| Crystal | Space group | System | Method | Remark | Result |
|---|---|---|---|---|---|
| W(CH3)6* fragmentation step giving W(CH3)5* + CH3* on an W(110) slab | - | - | RPBE//rev-vdW-DF2 | the reactant is unbound in this method, so this means little | reaction barrier measured from the adsorbed reactant 0.17 eV |
| bare Mo(110) | - | reaction [CH2O]* + Mo(NtBu)2(NMe2)2 → NMe2* + [CH2O]Mo(NtBu)2(NMe2)* (Mo(NtBu)2(NMe2)2 = bis(tert-butylimido)bis(dimethylamido)molybdenum) at a full inhibitor layer of trimethoxy(propyl)silane (bound by Si(nPr)(OMe)3 → SiC5H13O2* + CH2O* + ½ H2; 2.0 per nm²), less one molecule per cell,, 1.54 nm² cell, gas at 10 Pa | transition-state theory on r2SCAN+rVV10 | not checked against measurements; the product can fall back, so it assumes a further step that takes 1 s; with estimated vibrations | log10 of the net turnover frequency in s⁻¹ at 150 °C, neglecting competing reactions -4.1; log10 of the net turnover frequency in s⁻¹ at 250 °C, neglecting competing reactions -7.1; log10 of the net turnover frequency in s⁻¹ at 350 °C, neglecting competing reactions -9.0 |
| single Ru atom on freestanding monolayer 1H-MoS2 with one Mo and its six coordinating S atoms removed | - | - | rev-vdW-DF2 on r2SCAN+rVV10 geometries | the same calculation in r2SCAN+rVV10 missed its lab check; includes a lasting relaxation of the sheet; the empty opening is metastable | binding energy at the most stable site, relative to the free atom (positive = bound) 7.62 eV; most favourable site energy, adatom on the perfect sheet taken as zero -4.43 eV |
| CHCHCCHC(ads) → CCHCCHC(ads) + H(ads) on the Rh(111) surface | - | - | rev-vdW-DF2 | this method missed its lab check | reaction barrier measured from the adsorbed reactant 0.76 eV |
| fluorinated rutile SnO2(110), with 4.7 terminal F and 4.7 bridging F per nm² | - | etch step *SnF + HF(g) → *SnF-F + H (on 1 O) (HF splitting its H-F bond), computational cell spanning 1.29 nm² in the surface plane | rev-vdW-DF2//r2SCAN+rVV10 | not checked against measurements; sensitive to the slab's thickness | E_ads of the reactant (negative if bound) -0.34 eV; ΔE (separated reactants → product) 1.16 eV |
| B-Ta2O5 | C2/c | interstitial W | r2SCAN | - | Bader charge of the W atom in charge state +6 3.15 e; Bader charge of the W atom in charge state +5 2.83 e; Bader charge of the W atom in charge state +2 2.02 e; Bader charge of the W atom in charge state +1 1.75 e; Bader charge of the W atom in charge state 0 1.53 e |
| MgO(100) (clean surface) | - | etch step NF3(g) → F (on 1 Mg) + NF2 (on 3 Mg and 1 O) (NF3 breaking its N-F bond), computational cell spanning 1.41 nm² in the surface plane | transition-state theory on r2SCAN+rVV10 | not checked against measurements | base-10 logarithm of the reaction rate in s⁻¹ per unoccupied site, starting from the gaseous reactant at 1 Torr and 25 °C -9.6; base-10 logarithm of the reaction rate in s⁻¹ per unoccupied site, starting from the gaseous reactant at 1 Torr and 250 °C -4.5; base-10 logarithm of the reaction rate in s⁻¹ per unoccupied site, starting from the gaseous reactant at 1 Torr and 600 °C -1.6; log₁₀[k(25 °C)/s⁻¹] for reaction from the adsorbed complex -3.6; log₁₀[k(250 °C)/s⁻¹] for reaction from the adsorbed complex 3.5; log₁₀[k(600 °C)/s⁻¹] for reaction from the adsorbed complex 7.3 |
| the gas-phase dissociative electron attachment e⁻ + C2F5CH=CH2 → CH2CHCF2CF2⁻ (as loosely held pieces) + F | - | parent molecule: 3,3,4,4,4-pentafluoro-1-butene | B2GP-PLYP-D3(BJ)//ωB97X-D3(BJ) | not checked against measurements | thermochemical threshold at 0 K 3.39 eV |
| amorphous In-Ga-Zn-O (In:Ga:Zn = 1:3:6) | - | O atom (neighbours Zn at 1.97 Å (which has 4 O), Zn at 2.00 Å (4 O), In at 2.03 Å (5 O); 2.81 Å from the defect) at an O vacancy (charge 0; the missing O was bonded to 1 In, 2 Ga and 1 Zn; nearest metals Ga at 1.6 Å, Ga at 1.7 Å, Zn at 1.8 Å, In at 2.8 Å and Ga at 3.2 Å) | HSE06 ΔSCF on r2SCAN geometries | not checked against measurements; a learned potential made the glass | O 1s XPS binding energy shift vs. the mean over O atoms in the defect-free film -0.70 eV |
| AlN (wurtzite), Zn content 8.33% and Ti content 8.33% of cation sites | - | (0001) thin film under +3% biaxial strain, one quasirandom Al40Zn4Ti4N48 supercell, monodomain state | LDA | not checked against measurements | 33 component of the piezoelectric stress tensor e 2.83 C/m2; 31 component of the piezoelectric stress tensor e -0.50 C/m2; 15 component of the piezoelectric stress tensor e -0.13 C/m2; effective piezoelectric stress coefficient e31,f of a clamped film -2.01 C/m2 |
| gas-phase CH3CH2I activation by Rh(CH2CHCH2)(CO) through oxidative addition to yield Rh(CH2CHCH2)(C2H5)I(CO) | - | - | ωB97M-V//ωB97X-D3(BJ) | this method missed its lab check on activation energies; backside and radical paths weren't searched | activation enthalpy ΔH‡ at 298 K for the singlet pathway from isolated reactants -30.0 kJ/mol |
| ZrO2 in the tetragonal P42/nmc phase with 6.25% calcium and 6.25% tungsten substitution on the cation sublattice | - | fully relaxed, single Zr28Ca2W2O64 SQS | PBEsol | the same calculation in r2SCAN+rVV10 missed its lab check | mean strain-clamped static permittivity, electronic plus ionic 44.8; minimum principal value of the static relative permittivity tensor at fixed strain 24.3; ε2^S (static, ε1^S ≤ ε2^S ≤ ε3^S, principal values) 50.3; largest principal static relative permittivity ε^S 59.9 |